DFT results

an unsupported 6-cation-layer (100) slab cleaved from ferroelectric o-ZrO2 (Pca21) (polar axis ∥ c, uncapped, 1×2 cell, Zr-site Sr doping in the surface cation plane, 1 Sr and 1 O vacancy per 51 Å²) was studied in LDA on r2SCAN+rVV10 geometries (remark: the same calculation in r2SCAN+rVV10 missed its lab check; the doped film is only metastable with the dopants in the middle), where its segregation energy from the film's middle (negative if favorable) equals -2.014 eV per Sr.
Within PBEsol on r2SCAN+rVV10 geometries, an unsupported 6-cation-layer (001) slab cleaved from ferroelectric o-Hf0.5Zr0.5O2 (Pca21) (polar axis c, Hf and Zr in alternate planes, 1×2 cell, with 2 × (OH⁻ added on the positive face and H⁺ added on the negative face), doped with 1 Sr for Hf and 1 O vacancy per 53 Å² cell, dopants in the outermost cation layer at the polarization's positive face) (remark: the same calculation in r2SCAN+rVV10 missed its lab check; includes a lasting rearrangement of the host; the doped film is only metastable with the dopants in the middle) is found to have a segregation energy from the film's middle (negative if favorable) of -1.177 eV per Sr.